Al2In4N4SbP (Cm)
functional: LDA
remark: doubtful: it includes the strain energy of another functional's geometry
energy of mixing from AlIn2N2P and AlIn2N2Sb in the Imm2 structure: 18.52 meV/atom